Computed values

formula & case & theory & remark & result \\
\hline
an O vacancy near the interface of Al2O3 on Al0.25Ga0.75N(0001) & 1.1 Å into the amorphous Al2O3 from interface 2, the N face, (000-1), of Al0.25Ga0.75N against Al2O3, at a site bonded to 3 Al & DFT-HSE06 & one site in one model; the defect moves or rebonds away from this site & total spin magnetic moment (q = -1) 1 μB; d(Al–Al), shortest across the vacancy in the -1 charge state 2.99 angstrom; Hirshfeld spin population of the most spin-polarized atom, Ga, charge state -1 0.27 μB \\
O on N's site in free-standing monolayer h-BN & - & DFT-HSE06 & such sites, shapes and spins missed their lab check & total spin moment, charge state -1 0.0 μB; d$_{NN}$(O–B), q = -1 1.48 angstrom; Bader charge on O (q = -1) -1.94 e \\
interstitial hydrogen near the interface between amorphous SiO$_2$ and the underlying amorphous InGaZnO$_4$ & z = 5.3 Å into a-InGaZnO$_4$ (z = 0 at interface 1), nearest bonded atoms 1 O at q = +1 and 1 Ga at q = -1 & DFT-HSE06 & one site in one model & total spin magnetic moment (q = -1) 0.00 μB; nearest-neighbour distance of the H atom (H–Ga), q = -1 1.613 angstrom; intrinsic atomic orbital charge, H atom, q = -1 -0.21 e \\
free-standing 2H-phase MoS$_2$ monolayer with one S atom replaced by CH$_3$ & - & DFT-HSE06 & the same atoms are lower as another defect; such sites, shapes and spins missed their lab check & total spin moment, charge state +1 0.0 μB; total spin moment, charge state 0 1 μB \\
interstitial H near the interface of HfO2 on Si(001) & 0.6 Å into the Si from interface 1, the upper (001) face of Si against HfO2, bonded to 1 O at charge +1, bonded to 1 Hf + 1 Si at charge -1 & DFT-HSE06 & one site in one model & total spin magnetic moment (q = 0) 1 μB; nearest-neighbour distance of the H atom (H–Si), q = 0 1.524 angstrom; intrinsic atomic orbital charge, H atom, q = 0 -0.17 e; Hirshfeld spin population of the most spin-polarized atom, Si, charge state 0 0.36 μB \\
interstitial hydrogen near the Si$_4$O$_5$N$_2$/Si(001) heterointerface & 0.1 Å into Si from interface 1, 1 N bond(s) at q = +1, 1 Si bond(s) at q = -1 & DFT-HSE06 & one site in one model & total spin magnetic moment (q = -1) 0.00 μB; nearest-neighbour distance of the H atom (H–Si), q = -1 1.543 angstrom; intrinsic atomic orbital charge, H atom, q = -1 -0.21 e \\
Mg_In with added H near the a-Al$_2$O$_3$/a-In$_3$GaZn$_2$O$_8$ interface & 2.4 angstroms inside the In$_3$GaZn$_2$O$_8$ (amorphous) from interface 1 & DFT-HSE06 & one site in one model & total spin magnetic moment (q = 0) 0.00 μB \\
vacant N site near the interface of Si$_3$N$_4$ on both polar faces of Al$_{0.25}$Ga$_{0.75}$N & interface 2 between Al$_{0.25}$Ga$_{0.75}$N (N face, (000$\bar{1}$)) and amorphous Si$_3$N$_4$, 4.0 Å into the Si$_3$N$_4$, 3 Si nearest neighbours & DFT-HSE06 & one site in one model & total spin magnetic moment (q = +1) 0.00 μB; d(Si–Si), shortest across the vacancy in the +1 charge state 2.58 angstrom \\
nitrogen vacancy near the interface of silicon (111) with Si$_3$N$_4$ & 3.6 Å from interface 2 in a-Si$_3$N$_4$, coordinated by 3 Si & DFT-HSE06 & one site in one model & total spin magnetic moment (q = +3) 0.00 μB; d(Si–Si), shortest across the vacancy in the +3 charge state 2.96 angstrom \\
O-vacancy defect near the interface of an amorphous Al$_2$O$_3$ film on amorphous SiO$_2$ & 4.4 Å from interface 1 in a-Al$_2$O$_3$, coordinated by 3 Al & DFT-HSE06 & one site in one model & total spin magnetic moment (q = +2) 0.00 μB; d(Al–Al), shortest across the vacancy in the +2 charge state 2.86 angstrom \\
H interstitial near the interfaces of a HfO$_2$/SiO$_2$/Si(110) gate stack & 2.7 Å into the amorphous SiO2 from interface 3, the second interface of SiO2 with HfO2, bonded to 1 O at charge +1, bonded to 1 Hf at charge -1 & DFT-HSE06 & one site in one model; its depth differs with its charge & total spin magnetic moment (q = -1) 0.00 μB; nearest-neighbour distance of the H atom (H–Hf), q = -1 1.838 angstrom; intrinsic atomic orbital charge, H atom, q = -1 -0.33 e \\
SiO2 on Si(001) (model 3) & Si dangling bond (backed by three Si, a centre of the Pb family) with added SH near the interface, 0.9 Å into the Si from interface 1 & DFT-HSE06 & one site in one model & total spin magnetic moment (q = 0) 0.00 μB \\